GGA-PBEsol run on TaS2, atomically thin sheet, bilayer, one layer rotated by 180°, S directly above S finished: E_vac − E_F = 6.04 eV
rev-vdW-DF2 run on C, atomically thin sheet, bilayer, parallel stacking, C above a hollow site (remark: doubtful) finished: E_vac − E_F = 4.45 eV